Computed values

| Crystal | System | Method | Remark | Result |
|---|---|---|---|---|
| gaseous GaH3 | name: gallium trihydride | ωB97M-V//ωB97X-D3(BJ) | - | H 1s share of the orbital emptied by vertical ionization 67 %; Ga 4p share of the orbital emptied by vertical ionization 27 %; share of the orbital emptied by vertical ionization that lies outside the free atoms' occupied shells 5 %; root-mean-square radius of the orbital emptied by vertical ionization 1.6 Å |
| CuAu-ordered Ga0.5Al0.5As | gallium-site beryllium, an ordered alloy | hybrid DFT (HSE06) | not checked against measurements | highest stable charge 0.00 e; lowest stable charge -1 e |
| Ne–Ni pair (neutral atoms, isolated) | lowest electronic state found, positive if the Ni end is positive | scalar-relativistic r2SCAN | - | dipole moment (0.45 Å apart) -0.01 D; dipole moment (0.5 Å apart) -0.65 D; dipole moment (0.6 Å apart) -1.77 D; dipole moment (0.7 Å apart) -2.51 D; dipole moment (0.8 Å apart) -2.71 D; dipole moment (0.9 Å apart) -2.46 D |
| amorphous In-Ga mixed oxide with a molar In-to-Ga ratio of 1:2 | O atom (bonded to 1 In and 2 Ga at 1.89 to 2.11 Å), defect-free, quenched sample 1 | LAK on r2SCAN geometries | such values missed their lab check; a learned potential made the glass | quadrupole coupling C_Q of ¹⁷O 4.36 MHz |
| methylated a-SiO2 (SiOCH model) with 2.8 Si-CH3 and 1.4 OH per nm² | reaction C-H* + RuO4 → C-(RuO4·H)* at a full inhibitor layer of butyltrihydroxysilane (bound by Si(nBu)(OH)3 → SiC4H11O3* + H*; 2.8 per nm²), less one molecule per cell,, 1.45 nm² cell, gas at 10 Pa | transition-state theory on rev-vdW-DF2//r2SCAN+rVV10 | not checked against measurements; one patch of a glass that a learned potential made; the slab may have a lower form; with estimated vibrations | log10 of the net rate per site in s⁻¹, ignoring competing reactions (150 °C) -7.7; log10 of the net rate per site in s⁻¹, ignoring competing reactions (250 °C) -6.5; log10 of the net rate per site in s⁻¹, ignoring competing reactions (350 °C) -7.1 |
| Mo(110) surface with a 1/2 ML (2×1) oxygen overlayer in threefold sites | C atom (bonded to 3 H and Hf) of intact adsorbed HfCp2Me2, coverage 0.89 per nm² | r2SCAN ΔSCF on r2SCAN+rVV10 geometries | its lab check passed, but had no case like this; at best metastable, as a reacted form is lower; the hole is probably overscreened in this small cell | core-level C 1s binding energy (from the Fermi level, calibrated to one measured line) 283.65 eV |
| gas-phase dissociation BMe2Cl → BMeCl + CH3 | - | CCSD(T)//ωB97X-D3(BJ) | not checked against measurements | bond dissociation energy at 0 K 4.45 eV |
| amorphous InGaZnO4 of low density (4.75 g/cm³) | O atom (bonded to 4 In at 2.06 to 2.57 Å), defect-free, quenched sample 3 | LAK on r2SCAN geometries | such values missed their lab check; a learned potential made the glass | quadrupole coupling C_Q of ¹⁷O 4.14 MHz |
| second intermediate in the aqueous cleavage of the Si-O bond of Si(OH)3-OGe(OH)3 (a cluster model of SiGe's oxide) by water | 3 further explicit waters, in pure water, associative path; at this point: adduct | ωB97M-V/SMD//B3LYP-D4 | - | Si-O Wiberg bond order (bond to the leaving group) 0.50; intrinsic atomic orbital charge on the central Si 1.87 e; intrinsic atomic orbital charge on the leaving O -0.96 e |
| amorphous In-Zn oxide (In:Zn = 5:1) | In atom (neighbours O at 2.15, 2.16, 2.17 and 2.23 Å; nearest metal Zn at 2.95 Å; 1.94 Å from the defect) with the most spin in its sphere at an O vacancy (charge +1; the missing O was bonded to 4 In; nearest metals In at 1.9 Å, In at 2.1 Å, In at 2.4 Å, In at 2.9 Å and In at 3.7 Å) | HSE06 on r2SCAN geometries | not checked against measurements; a learned potential made the glass; it may ionize in a larger cell; this method's Ga and In couplings were 30 to 70% too small in two measured radicals; the isotropic part lacks core polarization; this form is never the stable one in HSE06 | isotropic ¹¹⁵In hyperfine coupling 3314 MHz; principal ¹¹⁵In hyperfine value (smallest in size) 3243 MHz; principal ¹¹⁵In hyperfine value (middle in size) 3248 MHz; principal ¹¹⁵In hyperfine value (largest in size) 3450 MHz |
| Sc–Ir pair (neutral atoms, isolated) | lowest electronic state found, head-on collision, by centre-of-mass energy | scalar-relativistic LDA | not checked against measurements | distance of closest approach (at 300 eV) 0.842 Å; distance of closest approach (at 1000 eV) 0.626 Å; distance of closest approach (at 3000 eV) 0.4466 Å |
| pristine NiAl (110) facet | C atom (bonded to 3 H and N; one of 6 alike) of intact adsorbed HfCp(NMe2)3, coverage 1.08 per nm² | r2SCAN on r2SCAN+rVV10 geometries | - | Bader charge of C (ground state) 0.26 e; range of the initial-state C 1s shifts over the like atoms (highest less lowest) 0.47 eV |